{"formula": "Ga3BN3P", "sg": "P3m1", "case": "(11-20) surface plane, t_film = 6.4 Å", "xc": "DFT-HSE06", "CBM depth below vacuum [eV]": 3.53}
{"formula": "KAuBr3", "sg": "C2/m", "case": "(100) surface, 10.8 Å film", "xc": "DFT-r2SCAN", "CBM depth below vacuum [eV]": 4.99}
{"formula": "silver antimony sulfide (AgSbS2)", "sg": "Pnma", "case": "(010) surface plane, t_film = 9.6 Å", "xc": "DFT-HSE06", "CBM depth below vacuum [eV]": 3.85}
{"formula": "CaZnGe", "sg": "P6_3/mmc", "case": "(11-20) surface plane, t_film = 8.5 Å", "xc": "BEEF-vdW", "CBM depth below vacuum [eV]": 3.62}
{"formula": "YO2", "sg": "C2/m", "case": "(010) surface plane, t_film = 7.4 Å", "xc": "DFT-r2SCAN", "CBM depth below vacuum [eV]": 1.04}
{"formula": "In3NP2", "sg": "Cmc21", "case": "(110) surface, 7.7 Å film", "xc": "N12", "CBM depth below vacuum [eV]": 3.93}
{"formula": "YTaN2O", "sg": "Pnma", "case": "(100) surface plane, t_film = 11.4 Å", "xc": "DFT-PBEsol", "CBM depth below vacuum [eV]": 3.50}
{"formula": "MgY2CoO6", "sg": "R-3", "case": "(11-20) surface plane, t_film = 5.4 Å", "xc": "r2SCAN+rVV10", "CBM depth below vacuum [eV]": 5.32}
{"formula": "In2STe2", "sg": "Imm2", "case": "(100) surface plane, t_film = 6.5 Å", "xc": "rev-vdW-DF2", "CBM depth below vacuum [eV]": 4.22}
{"formula": "double perovskite Ca2ScSbO6", "case": "(010) surface plane, t_film = 5.6 Å", "xc": "HISS+SOC", "CBM depth below vacuum [eV]": 2.21}
{"formula": "Cs2SnHg2Te4", "sg": "C2/m", "case": "(100) surface, 8.1 Å film", "xc": "DFT-r2SCAN", "CBM depth below vacuum [eV]": 3.21}
{"formula": "ordered AlP0.4Sb0.6", "sg": "Imm2", "case": "(100) surface plane, t_film = 8.3 Å", "xc": "DFT (LDA)", "CBM depth below vacuum [eV]": 4.19}
{"formula": "ordered Cs0.5Li0.5I", "sg": "Immm", "case": "(100) surface plane, t_film = 11.7 Å", "xc": "DFT-HSE06", "CBM depth below vacuum [eV]": 1.61}
{"formula": "Ca2AlGeAs", "sg": "P2_1/m", "case": "(010) surface plane, t_film = 16.9 Å", "xc": "PBEsol+D3(BJ)", "CBM depth below vacuum [eV]": 3.18}
{"formula": "LuInI6", "sg": "C2", "case": "sheet, 2 layers", "xc": "DFT (LDA)", "CBM depth below vacuum [eV]": 4.95}
{"formula": "CdZn2SSe2", "sg": "I-4m2", "case": "(100) surface plane, t_film = 6.0 Å", "xc": "DFT-HSE06", "CBM depth below vacuum [eV]": 3.58}